Simulation summary

Q: What does PET-OMAD-S (machine-learned potential) give for the lithium scandium aluminum oxide Li<sub>2</sub>ScAlO<sub>4</sub> (I-42m)?
A: The minimum optical phonon frequency ω<sub>min</sub> at the Γ point (imaginary modes negative) is 250.8 1/cm, the average κ<sub>L</sub> at room temperature is 15.17 W m⁻¹ K⁻¹, the phonon thermal conductivity perpendicular to the c-axis at room temperature is 18.36 W m⁻¹ K⁻¹, the lattice contribution to the c-axis thermal conductivity at room temperature is 8.800 W m⁻¹ K⁻¹ and the directionally averaged lattice thermal conductivity at room temperature without isotope scattering is 15.29 W m⁻¹ K⁻¹.

Task: estimate the MACE-MPA-0 (machine-learned potential) result for the magnesium nickel sulfide MgNi<sub>3</sub>S<sub>4</sub> (P-43m) (on the lattice of MnNi3S4).
Answer: minimum optical phonon frequency ω<sub>min</sub> at the Γ point (imaginary modes negative) 84.35 1/cm

Task: estimate the SevenNet-0 (machine-learned potential) result for the Hf-Pt-Ni-Cu compound HfPtNiCu (Pmmm).
Answer: minimum optical phonon frequency ω<sub>min</sub> at the Γ point (imaginary modes negative) 74.98 1/cm

Task: estimate the r2SCAN meta-GGA result for the aluminum indium phosphide AlIn<sub>3</sub>P<sub>4</sub> (P-43m) (-3% uniaxial strain along [111], other dimensions held).
Answer: minimum optical phonon frequency ω<sub>min</sub> at the Γ point (imaginary modes negative) 66.55 1/cm, mean electronic dielectric constant ε<sub>∞</sub> 8.795 and long-wavelength index of refraction (isotropic average) 2.966

Task: estimate the DFT (PBEsol) result for Ruddlesden-Popper Ba<sub>2</sub>SnO<sub>4</sub> (I4/mmm).
Answer: minimum optical phonon frequency ω<sub>min</sub> at the Γ point (imaginary modes negative) 86.73 1/cm, mean electronic dielectric constant ε<sub>∞</sub> 4.399, long-wavelength index of refraction (isotropic average) 2.097 and n<sub>e</sub> − n<sub>o</sub> 0.037

Q: What does PET-MAD-S 1.6 (machine-learned potential) give for LaGa6Si (P4/mmm)?
A: The minimum optical phonon frequency ω<sub>min</sub> at the Γ point (imaginary modes negative) is -37.20 1/cm.

Q: What does r2SCAN meta-GGA give for RbCd<sub>4</sub>P<sub>2</sub>As (R-3m) (+1.5% biaxial strain in the (0001) plane, other dimensions held)?
A: The minimum optical phonon frequency ω<sub>min</sub> at the Γ point (imaginary modes negative) is 35.57 1/cm.

Q: What does SevenNet-0+D3(BJ) (machine-learned potential) give for In<sub>2</sub>GaAsSb<sub>2</sub> (P3m1) (+0.75% biaxial strain in the (0001) plane)?
A: The minimum optical phonon frequency ω<sub>min</sub> at the Γ point (imaginary modes negative) is 21.18 1/cm.

Q: What does PET-MAD-S 1.6 (machine-learned potential) give for MgPb<sub>3</sub>SeTe<sub>3</sub> (R3m)?
A: The minimum optical phonon frequency ω<sub>min</sub> at the Γ point (imaginary modes negative) is -34.78 1/cm.

Task: estimate the rVV10 result for MgGeO3 (P21/m).
Answer: minimum optical phonon frequency ω<sub>min</sub> at the Γ point (imaginary modes negative) 83.70 1/cm

Task: estimate the DFT (PBEsol) result for the magnesium cadmium selenide MgCdSe<sub>2</sub> (P-4m2).
Answer: minimum optical phonon frequency ω<sub>min</sub> at the Γ point (imaginary modes negative) 39.59 1/cm

Q: What does r2SCAN meta-GGA give for L11 PtCu (R-3m) (+4.5% biaxial strain in the (11-20) plane)?
A: The minimum optical phonon frequency ω<sub>min</sub> at the Γ point (imaginary modes negative) is 84.71 1/cm.

Task: estimate the PET-OMat-S (machine-learned potential) result for Y3Ni2Au (P4/mmm) (on the lattice of Y3Ni2Cu).
Answer: minimum optical phonon frequency ω<sub>min</sub> at the Γ point (imaginary modes negative) 53.53 1/cm

Task: estimate the r2SCAN meta-GGA result for the rubidium magnesium cadmium fluoride Rb<sub>2</sub>MgCdF<sub>6</sub> (Fm-3m) (+0.75% biaxial strain in the (001) plane).
Answer: minimum optical phonon frequency ω<sub>min</sub> at the Γ point (imaginary modes negative) 84.89 1/cm, mean electronic dielectric constant ε<sub>∞</sub> 2.211, long-wavelength index of refraction (isotropic average) 1.487 and n<sub>e</sub> − n<sub>o</sub> -0.001

Task: estimate the SevenNet-0+D3(BJ) (machine-learned potential) result for YScGe2O7 (C2).
Answer: minimum optical phonon frequency ω<sub>min</sub> at the Γ point (imaginary modes negative) 78.40 1/cm

Task: estimate the CHGNet 0.3.0 (machine-learned potential) result for Al4NP2As (R3m) (at 6 GPa) (remark: doubtful: it relaxed to a cell whose proportions differ from the given one's by over 8%).
Answer: minimum optical phonon frequency ω<sub>min</sub> at the Γ point (imaginary modes negative) 45.00 1/cm